{"compound": "otherwise hydrogen-terminated Si(110) surface", "system": "band of the bend of SiH bonded to three Si (4 modes per cell) beside the reacting site before the step SiH3Cl(g) → SiH3* + Cl* (at two bonded surface atoms (bare Si and bare Si)), cell covering 1.3 square nanometres", "method": "rev-vdW-DF2", "intensity-weighted harmonic frequency ΣI_iω_i/ΣI_i [cm^-1]": 606}